Calculated properties

DFT (LDA) predicts that ordered TiP0.5Sb0.5 [P6_3/mmc, no. 194] has a volume per atom of 17.0 A^3/atom. DFT-PBEsol gives TiIrCoCu [F-43m, no. 216] (remark: without LO-TO splitting) an ω_max(Γ) of 242 cm-1. DFT-r2SCAN predicts that IrNi4 [Immm, no. 71] has a volume per atom of 11.5 A^3/atom. DFT-HSE06 predicts that BaCuPb2 [Cmcm, no. 63] has a wavenumber of the lowest-lying optical phonon at the Brillouin zone centre (negative if imaginary) of 27.26 cm-1. DD-RSH-CAM gives molybdenum diselenide [P-6m2, no. 187] a theoretical minimum direct band gap of 2.036 eV and a median optical transition energy of 4.495 eV. Measurements on MoSe2 (2H, P63/mmc) find a smallest direct gap of 1.69 eV (single crystal, 77 K, A exciton series limit, E perpendicular to c, exciton absorption series). PET-OMAD-S (machine-learned potential) predicts that nickel trialuminide [Pmmm, no. 47] (+1.6% biaxial strain in the (001) plane) has a wavenumber of the lowest-lying optical phonon at the Brillouin zone centre (negative if imaginary) of 143.2 cm-1. optB88-vdW gives SnHg4SeTe4 [Imm2, no. 44] a conduction-band effective mass of 0.32 m_e. rev-vdW-DF2+U predicts that anti-ThCr2Si2-type Gd2BiO2 has a theoretical bandgap of 0.00 eV. DFT-r2SCAN predicts that Ti2Mo2C3N [R-3m, no. 166] has a volume per atom of 10.1 A^3/atom. DFT-r2SCAN gives TiPdSi [P-62m] a polycrystalline transverse sound velocity of 3.567 km s⁻¹ and a Debye temperature from elastic constants of 483.0 K. DFT-PBEsol predicts that Cu2CdGeSe2Te2 [P1, no. 1] (P1 order with 50% unlike pairs) has a density of states within about 0.4 eV of the Fermi energy of 0.352 states/eV per atom and an energy difference ΔE with respect to the C2 ordered configuration of 57.91 meV/atom. PET-OMat-S (machine-learned potential) gives Nb4Mn4Ru4Al3Ga [P-43m] an E_form of -0.37 eV/atom.